Calculated properties

ZrB2 (space group P6/mmm), indium diffusion by exchange with a vacancy, on Zr's site, paired with a vacancy of Zr by PBEsol on r2SCAN geometries (remark: not checked against measurements; may not be converged with the cell's size) → Eb(solute–vacancy), with Eb > 0 for attraction 0.14 eV
aqueous cleavage of the Si-C bond of SiF3-CH2F (a cluster model of a low-k film, as made or after a plasma) by HF, 3 further explicit waters, etchant at 1 mol/L, associative path by ωB97M-V/SMD//B3LYP-D4 (remark: this method missed its lab check) → Δ‡G at 25 °C (greatest increase from the reactants or any preceding local minimum, counting those off the path) 126.4 kJ/mol, base-10 logarithm of the per-bond Eyring rate in s⁻¹ at 25 °C and an etchant concentration of 1 mol L⁻¹ -9.3, dilute-limit log k at 25 °C (k = second-order Eyring rate constant per bond in M⁻¹ s⁻¹) -8.0
interstitial H in amorphous In-W oxide (In:W = 5:1) by r²SCAN (remark: a learned potential made the glass; not checked against measurements; the RPA puts such levels lower in energy; single trapped electrons weren't searched, and may be lower in hybrids) → σ[ε(+1/-1)] across samples (lowest-energy site for each q, only the hydride for q = -1) 0.09 eV, sample-to-sample standard deviation of the ε(+1/-1) charge transition level, each charge state at its most stable site 0.10 eV
trigonal YOF, substitutional phosphorus on the fluorine site (PF) by HSE06 (remark: the host's gap may be too narrow) → (+4/0) CTL above the VBM 3.56 eV, (+4/0) CTL below the CBM 3.08 eV
wurtzite GaN (space group P63mc), substitutional nickel on the gallium site (NiGa), charge -1, 2 unpaired electrons, no free-carrier scattering, 1e20 defects/cm³, averaged over directions by PBEsol (partly with r2SCAN force constants) + T-matrix and Boltzmann transport (remark: the same calculation in r2SCAN missed its lab check on dopants that give free carriers; the defect's scattering is probably a little low; leaves out scattering by the defect's spin or reorientation; from a small supercell, whose images affect the defect strongly; sensitive to a small gap between the defect's levels) → LTC at 300 K with the defect modelled solely by changes in interatomic force constants 103 W/m-K
defect complex of an oxygen vacancy and an added nitrogen atom near the a-HfO2/a-Al2O3 heterointerface, 0.1 Å into the amorphous Al2O3 from interface 1 by HSE06 (remark: one site in one model) → net spin polarization N↑ − N↓ in charge state +1 0.00 Bohr magnetons, distance from the N atom to its nearest bonded neighbor, O, in the +1 charge state 1.523 angstrom, q_IAO(N), charge state +1 -0.60 e
zinc-blende InP (space group F-43m), indium-on-phosphorus antisite (InP), charge 0, spin 1, about C3v symmetry, nucleus: In with 4 P at 2.55 to 2.56 Å, 6.48 Å from the atom with the most spin, mean of 6 alike by PBEsol on HSE06 geometries → site spin magnetisation (Voronoi-cell integration) 0.015 electrons
otherwise H-covered diamond(110), reaction NH2* → NH* + H* (decomposition of an adsorbed fragment; the group's H moves to a surface C atom that is bonded to its site) at two bonded surface atoms (C-NH2 and bare C), 1.07 nm² cell by r2SCAN+rVV10 → saddle-point distance R(H···C) of the bond formed in the reaction 1.38 angstrom, TS bond length of the scissile N-H bond 1.41 angstrom, lower bound on the magnitude of the unstable-mode frequency at the transition state 2218 cm^-1